DFT results

## the aqueous cleavage of the Si-N bond of Si(NH2)2F-NHSiH3 (a cluster model of silicon nitride) by acid hydrolysis with H3O⁺, no further explicit waters, etchant at 1 mol/L, associative path
ωB97M-V/C-PCM//B3LYP-D4 results
remark: this method missed its lab check; the change with temperature is unreliable; probably overstates the barrier, as another protonated group would leave first; a lower path may exist; with so few waters the separated reactants lie too high, so the etchant seems too reactive; ωB97M-V's Si-N barriers are far below those from measured etch rates
log10 k (Eyring, per bond, k in s⁻¹, 80 °C, 1 M etchant): -6.4
log10 k (Eyring, per bond, k in s⁻¹, 160 °C, 1 M etchant): -2.8

## breaking of the silicon-silicon bond in Si(OH)2F-SiH3 (a molecular model of silicon) by the OH⁻ ion in water, 3 further explicit waters, etchant at 1 mol/L, associative path
ωB97M-V/C-PCM//B3LYP-D4 results
remark: this method missed its lab check; the change with temperature is unreliable
log10 k (Eyring, per bond, k in s⁻¹, 80 °C, 1 M etchant): 7.0

## the aqueous cleavage of the Ge-Si bond of GeH2(SiH3)-SiH3 (a cluster model of SiGe) by HF2⁻ with NH4⁺, 3 further explicit waters, etchant at 1 mol/L, its parts already together, direct path with no adduct
r2SCAN-D4/SMD//B3LYP-D4 results
remark: this method missed its lab check; the change with temperature is unreliable; ωB97M-V's barriers for Ge and SiGe are far above those from measured etch rates
lg(k/s⁻¹) per bond from Eyring theory at 80 °C and c(preassociated etchant) = 1 mol/L: -12.6

## aqueous cleavage of the Sn-O bond of Sn(CH3)(OH)2-OSn(OH)2CH3 (a cluster model of a tin-oxo resist) by water (helped by NH3), 3 further explicit waters, etchant at 1 mol/L, hydrolysis
ωB97M-V/C-PCM//B3LYP-D4 results
remark: this method missed its lab check; the change with temperature is unreliable; rough, as its top isn't a saddle; the metal has fewer neighbors than in many solids, so may react far more easily than its film; the metal may hold too few waters; ωB97M-V's barriers on metals are below measured ones; forms with a further bridge, which can be much lower, were left out
log10 k (Eyring, per bond, k in s⁻¹, 80 °C, 1 M etchant): 8.6

## Y-O bond-breaking reaction in wet etching of Y silicate by aqueous H3PO4 (cluster model Y(OH)2(H2O)-OSi(OH)3), 3 further explicit waters, etchant at 1 mol/L, a path on which the metal first binds the new group
PBE0-D3(BJ)/SMD//B3LYP-D4 results
remark: this method missed its lab check; the change with temperature is unreliable; rough, as its top isn't a saddle; the metal has fewer neighbors than in many solids, so may react far more easily than its film; the metal may hold too few waters; ωB97M-V's barriers on metals are below measured ones; forms with a further bridge, which can be much lower, were left out
log10 k (Eyring, per bond, k in s⁻¹, 80 °C, 1 M etchant): 6.9
log10 k (Eyring, per bond, k in s⁻¹, 160 °C, 1 M etchant): 8.0

## aqueous-phase Ge-O bond scission by HF in the SiGe oxide model cluster Ge(OH)2F-OSiH3, 3 further explicit waters, etchant at 1 mol/L, associative path
PBE0-D3(BJ)/SMD//B3LYP-D4 results
remark: this method missed its lab check; the change with temperature is unreliable
log10 k (Eyring, per bond, k in s⁻¹, 80 °C, 1 M etchant): 5.7

## aqueous cleavage of the Ti-N bond of Ti(OH)3-NH2 (a cluster model of the oxidised surface of a nitride of Ti) by HO2⁻ (keeping its O-O bond), 3 further explicit waters, etchant at 1 mol/L, a path on which the metal first binds the new group
PBE0-D3(BJ)/SMD//B3LYP-D4 results
remark: this method missed its lab check; the change with temperature is unreliable; the metal has fewer neighbors than in many solids, so may react far more easily than its film; the metal may hold too few waters; ωB97M-V's barriers on metals are below measured ones
log10 k (Eyring, per bond, k in s⁻¹, 80 °C, 1 M etchant): 6.5

## the aqueous cleavage of the Ge-O bond of Ge(OH)3-OGe(OH)3 (a cluster model of GeO2) by F⁻, 3 further explicit waters, etchant at 1 mol/L, associative path
PBE0-D3(BJ)/SMD//B3LYP-D4 results
remark: this method missed its lab check; the change with temperature is unreliable
log10 k (Eyring, per bond, k in s⁻¹, 80 °C, 1 M etchant): 3.8